Calculated properties

formula & symmetry & system & method & remark & result \\
\hline
MoI$_{4}$* + SiI$_{3}$* → MoI$_{3}$* + SiI$_{4}$* on Si-terminated h-MoSi$_{2}$(10$\bar{1}$1) & - & - & harmonic transition-state theory on RPBE//rev-vdW-DF2 & the surface itself rearranges; an adsorbate has partly split & log10 of the forward rate constant in s⁻¹ (200 °C, per site at unit coverages) -0.5; log10 of the forward rate constant in s⁻¹ (300 °C, per site at unit coverages) 1.8; log10 of the forward rate constant in s⁻¹ (400 °C, per site at unit coverages) 3.5 \\
the aqueous cleavage of the Si-Si bond of Si(SiH3)(OH)2-SiH3 (a cluster model of silicon) by F⁻ & - & 4 further explicit waters, etchant at 1 mol/L, associative path & LC-ωPBE-D3(BJ)/SMD//B3LYP-D4 & this method missed its lab check; in ωB97M-V/SMD it lies below a neighboring minimum, so is no barrier from that side & Gibbs energy of the third transition state relative to the separated reactants (H transfer, 25 °C) 39.2 kJ/mol \\
V_Ga near the interface of SiO$_{2}$ on the polar faces of GaN & - & depth 0.6 Å in GaN, interface 1 = Ga-polar (0001) GaN meeting SiO$_{2}$, 3 N + 1 O nearest neighbours & DFT (r2SCAN) & one site in one model; includes a wider rearrangement of the stack; the carrier is trapped on other atoms nearby; the same calculation in HSE06 missed its lab check & effective correlation energy U (charge +1) 3.22 eV \\
monoclinic HfO$_{2}$ & - & complex formed by a substitutional calcium impurity at the hafnium site and a missing oxygen atom, on O bonded to 3 Hf at 2.08 Å on average, magnetization 0 μB per cell at charge 0 and 1 μB per cell at charge -1, not the lowest-energy form at charge -1 & DD-r2SCAN & such values missed their lab check & relaxation energy (charge 0, from the geometry of charge -1) 1.39 eV; Huang Rhys factor (charge 0, from the geometry of charge -1) 44; effective phonon energy (charge 0, along the 0/-1 configuration coordinate) 27 meV; relaxation energy (charge -1, from the geometry of charge 0) 1.40 eV; Huang Rhys factor (charge -1, from the geometry of charge 0) 42; effective phonon energy (charge -1, along the 0/-1 configuration coordinate) 29 meV \\
acetylacetone (enol) adsorbed on GaN(10-10), with one OH on each top Ga and one H on each top N & - & adsorbed without dissociation, 1.01/nm² & ωB97M-V//r2SCAN+rVV10 & not checked against measurements & adsorption energy (negative if bound) -0.78 eV \\
indium zinc oxide (amorphous, 1 In per 5 Zn) & - & O atom (bonded to 2 In and 2 Zn; 3.40 Å from the defect) at an O vacancy holding one H (charge -1; as H on metal; the missing O was bonded to 1 In and 3 Zn; nearest metals Zn at 1.6 Å, Zn at 1.9 Å, In at 2.1 Å, Zn at 2.5 Å and Zn at 3.1 Å) & LAK on r2SCAN geometries & such values missed their lab check; a learned potential made the glass; it may ionize in a larger cell; metals trap two of the electrons, and in HSE06 such forms are almost never as stable as charge +1; the sign means little, as η is near 1 & quadrupole coupling C_Q of ¹⁷O -2.47 MHz \\
a-InGaZnO (In:Ga:Zn = 2:3:1) & - & O atom (bonded to 2 In, 1 Ga and 1 Zn; 3.56 Å from the defect) at interstitial H (charge +1; as a hydroxyl; nearest metals Ga at 2.4 Å, Ga at 2.5 Å, Ga at 2.6 Å, In at 2.8 Å and Zn at 2.8 Å) & HSE06 on r2SCAN geometries & such values missed their lab check; a learned potential made the glass & quadrupole coupling C_Q of ¹⁷O -2.26 MHz \\
indium zinc oxide (amorphous, 5 In per 1 Zn) & - & O atom (bonded to 2 In and 2 Zn; 2.60 Å from the defect) at an O vacancy holding one H (charge +1; as H on metal; the missing O was bonded to 3 In and 1 Zn; nearest metals In at 1.8 Å, In at 2.0 Å, Zn at 2.2 Å, In at 2.4 Å and In at 3.4 Å) & DFT (r2SCAN) & such values missed their lab check; a learned potential made the glass; includes a lasting rearrangement of the glass & quadrupole coupling C_Q of ¹⁷O -2.44 MHz; field-gradient asymmetry η 0.20 \\
Ni$_{3}$Si & Pm$\bar{3}$m, no. 221 & L1_2 structure, uniaxial tension along [110], all other stress components relaxed & RPBE & - & true tensile stress (at 1% tensile strain) 2.54 GPa; true tensile stress (at 2.5% tensile strain) 5.75 GPa \\
Be/Ti co-doped zinc-blende AlN (25% Be and 25% Ti, as fractions of cation sites) & - & fully relaxed Al$_{24}$Be$_{12}$Ti$_{12}$N$_{48}$ supercell, one special quasi-random structure & HSE06 on r2SCAN+rVV10 geometries & this method missed its lab check & theoretical band gap (counting any defect levels) 2.7 eV \\
α-Al2O3 & R-3c & Zr on Al's site next to interstitial H, in its lowest form at each charge & hybrid DFT (HSE06) & the pair may not be bound; not checked against measurements & change in formation energy at a hydrostatic volume change of -1.5% (charge +2, Fermi level at the valence band top) 403 meV; change in formation energy at a hydrostatic volume change of +1.5% (charge +2, Fermi level at the valence band top) -399 meV; change in formation energy at -2% biaxial strain in the (001) plane (charge +2, Fermi level at the valence band top) 743 meV; change in formation energy at +2% biaxial strain in the (001) plane (charge +2, Fermi level at the valence band top) -315 meV; change in formation energy at -1% strain under uniaxial stress along [100] in the most favourable orientation (charge +2, Fermi level at the valence band top) 82 meV; change in formation energy at +1% strain under uniaxial stress along [100] in the most favourable orientation (charge +2, Fermi level at the valence band top) -80 meV \\
cubic Y$_{2}$O$_{3}$ & - & complex formed by a substitutional silicon impurity at the yttrium site and a substitutional silicon impurity at the yttrium site, charge +1, spin 1/2, on the Y site with 6 O at a mean 2.28 Å and the Y site with 6 O at a mean 2.28 Å, about C1 symmetry, nucleus: O with 4 Y at 2.22 to 2.39 Å, 2.39 Å from the atom with the most spin & hybrid DFT (HSE06) & this charge is never the stable one & isotropic ¹⁷O hyperfine coupling a -17.0 MHz; axial ¹⁷O hyperfine coupling b (A∥ = a + 2b) -3.35 MHz; quadrupole coupling eQVzz/h of ¹⁷O -1.09 MHz; field-gradient asymmetry η 0.07; net spin on the atom (in its Voronoi cell) 0.060 electrons; net s spin on the atom (in its PAW sphere) 0.002 electrons \\